{"compound": "zinc-blende beryllium monosulfide", "space_group": "F-43m, no. 216", "system": "Sn_{S}, substituted fraction x = 1/16", "method": "mTASK", "total spin magnetic moment of the cell [Bohr magnetons]": 2, "largest local spin magnetic moment μ_spin [Bohr magnetons]": 0.707}
{"compound": "Mg3Nb6O11", "space_group": "P-3m1", "system": "Cr substituting for Mg (6-fold site), 1 in 6", "method": "DFT-HSE06", "remark": "doubtful", "total spin magnetic moment of the cell [Bohr magnetons]": 2.001}
{"compound": "Ga2AlBP4", "space_group": "P3m1, no. 156", "system": "neutral P_{Al}, 32 atoms per supercell", "method": "r2SCAN+rVV10", "remark": "doubtful", "total spin magnetic moment of the cell [Bohr magnetons]": 0.230, "largest local spin magnetic moment μ_spin [Bohr magnetons]": 0.051}
{"compound": "Cu2GaAlO4", "space_group": "Pmma", "system": "neutral F interstitial, 32-atom cell", "method": "DFT-r2SCAN", "total spin magnetic moment of the cell [Bohr magnetons]": 1, "largest local spin magnetic moment μ_spin [Bohr magnetons]": 0.373}
{"compound": "NaSrCuF6", "space_group": "P312, no. 149", "system": "neutral Cu_{i}, 27 atoms per supercell", "method": "r2SCAN+rVV10", "total spin magnetic moment of the cell [Bohr magnetons]": 5, "largest local spin magnetic moment μ_spin [Bohr magnetons]": 1.031}
{"compound": "GaAl5As4Sb2", "space_group": "P3m1, no. 156", "system": "neutral V_{Sb} (site 1 of 2), 48 atoms per supercell", "method": "DFT-PBEsol", "remark": "doubtful: the moment doesn't fit the electron count, so bands are partly filled on this k-mesh", "total spin magnetic moment of the cell [Bohr magnetons]": 0.786, "largest local spin magnetic moment μ_spin [Bohr magnetons]": 0.087}
{"compound": "YAP (yttrium monoaluminate)", "system": "Sn_{Al}, substituted fraction x = 1/8", "method": "optB88-vdW", "total spin magnetic moment of the cell [Bohr magnetons]": 1, "largest local spin magnetic moment μ_spin [Bohr magnetons]": 0.331}
{"compound": "Cd5ZnS5Te", "space_group": "P3m1, no. 156", "system": "Tl_{Cd} (site 3 of 5), substituted fraction x = 1/20", "method": "BEEF-vdW", "remark": "doubtful: the moment doesn't fit the electron count, so bands are partly filled on this k-mesh", "total spin magnetic moment of the cell [Bohr magnetons]": 0.555, "largest local spin magnetic moment μ_spin [Bohr magnetons]": 0.118}
{"compound": "2H-carborundum", "system": "Au_{Si}, doped with 6.25% gold", "method": "DFT (LDA)", "remark": "doubtful: the moment doesn't fit the electron count, so bands are partly filled on this k-mesh", "total spin magnetic moment of the cell [Bohr magnetons]": 1.281, "largest local spin magnetic moment μ_spin [Bohr magnetons]": 0.166}
{"compound": "CsC2N5", "space_group": "C2/c, no. 15", "system": "B_{C} (2-fold site), substituted fraction x = 1/8", "method": "r2SCAN+rVV10", "total spin magnetic moment of the cell [Bohr magnetons]": 1, "largest local spin magnetic moment μ_spin [Bohr magnetons]": 0.368}
{"compound": "BiNbO4", "space_group": "P-1", "system": "Gd substituting for Bi (6-fold site), 1 in 4", "method": "DFT-r2SCAN", "total spin magnetic moment of the cell [Bohr magnetons]": 7, "largest local spin magnetic moment μ_spin [Bohr magnetons]": 6.750}
{"compound": "alpha-nickel(II) molybdate", "system": "Ru_{Ni} (site 1 of 2), substituted fraction x = 1/4", "method": "DFT-PBEsol", "total spin magnetic moment of the cell [Bohr magnetons]": 6.001, "largest local spin magnetic moment μ_spin [Bohr magnetons]": 1.471}
{"compound": "InAl2NP2", "space_group": "Imm2", "system": "Sn substituting for In, 1 in 5", "method": "rVV10", "remark": "doubtful", "total spin magnetic moment of the cell [Bohr magnetons]": 0.412, "largest local spin magnetic moment μ_spin [Bohr magnetons]": 0.067}
{"compound": "rhombohedral chromic chloride", "space_group": "R-3, no. 148", "system": "Cd_{Cr}, substituted fraction x = 1/8", "method": "r2SCAN+rVV10", "total spin magnetic moment of the cell [Bohr magnetons]": 20, "largest local spin magnetic moment μ_spin [Bohr magnetons]": 2.936}
{"compound": "ScInGaN3", "space_group": "Cc, no. 9", "system": "neutral V_{Sc}, 36 atoms per supercell", "method": "DFT-PBEsol", "total spin magnetic moment of the cell [Bohr magnetons]": 3, "largest local spin magnetic moment μ_spin [Bohr magnetons]": 0.554}
{"compound": "ScGa2AlN4", "space_group": "Cmmm, no. 65", "system": "Ti_{Ga}, substituted fraction x = 1/8", "method": "DFT (LDA)", "remark": "doubtful: the moment doesn't fit the electron count, so bands are partly filled on this k-mesh", "total spin magnetic moment of the cell [Bohr magnetons]": 0.503, "largest local spin magnetic moment μ_spin [Bohr magnetons]": 0.274}